{"formula": "C₁₃H₁₈O₃", "sg": "No. 4", "xc": "r2SCAN+rVV10 shifted to the HSE06 gap", "long-wavelength refractive index": 1.67, "ε∞": 2.80, "index of refraction at 589 nm": 1.70, "birefringence Δn at long wavelengths": 0.121, "birefringence value (Δn) at λ = 589 nm": 0.135, "Abbe value": 35}
{"formula": "Ho3PON4", "sg": "I4/mcm", "xc": "r2SCAN shifted to the HSE06 gap", "long-wavelength refractive index": 2.41, "ε∞": 5.79, "index of refraction at 589 nm": 2.49, "birefringence Δn at long wavelengths": 0.012, "birefringence value (Δn) at λ = 589 nm": 0.021, "Abbe value": 23}
{"formula": "Li3Y3ZrO8", "sg": "C222", "xc": "r2SCAN shifted to the HSE06 gap", "long-wavelength refractive index": 1.84, "ε∞": 3.40, "index of refraction at 589 nm": 1.87, "birefringence Δn at long wavelengths": 0.006, "birefringence value (Δn) at λ = 589 nm": 0.007, "Abbe value": 44}
{"formula": "IrAt₃", "sg": "No. 12", "xc": "r2SCAN shifted to the HSE06 gap + spin-orbit coupling", "long-wavelength refractive index": 3.28, "ε∞": 10.8, "index of refraction at 589 nm": 3.15, "birefringence Δn at long wavelengths": 0.224, "birefringence value (Δn) at λ = 589 nm": 0.348, "direct absorption onset at α = 1 μm⁻¹ [eV]": 1.30}
{"formula": "beta-FeMoO₄", "xc": "r2SCAN+U shifted to the HSE06 gap", "long-wavelength refractive index": 2.15, "ε∞": 4.60, "index of refraction at 589 nm": 2.27, "birefringence Δn at long wavelengths": 0.017, "birefringence value (Δn) at λ = 589 nm": 0.053, "direct absorption onset at α = 1 μm⁻¹ [eV]": 2.56}
{"formula": "C12H32S2Si4", "sg": "P-1", "xc": "r2SCAN+rVV10 shifted to the HSE06 gap", "long-wavelength refractive index": 1.68, "ε∞": 2.82, "index of refraction at 589 nm": 1.70, "birefringence Δn at long wavelengths": 0.062, "birefringence value (Δn) at λ = 589 nm": 0.066, "Abbe value": 42}
{"formula": "LaMgAl₁₁O₁₉", "sg": "No. 186", "xc": "r2SCAN shifted to the HSE06 gap", "long-wavelength refractive index": 1.72, "ε∞": 2.95, "index of refraction at 589 nm": 1.73, "birefringence Δn at long wavelengths": 0.005, "birefringence value (Δn) at λ = 589 nm": 0.005, "Abbe value": 80, "measured": "LaMgAl11O19 (hexagonal, P63/mmc): refractive index = 1.769 (single crystal, in the basal plane)"}
{"formula": "K₆Be₄O(CO₃)₆", "sg": "No. 148", "xc": "r2SCAN shifted to the HSE06 gap", "long-wavelength refractive index": 1.50, "ε∞": 2.24, "index of refraction at 589 nm": 1.51, "birefringence Δn at long wavelengths": 0.012, "birefringence value (Δn) at λ = 589 nm": 0.012, "Abbe value": 70}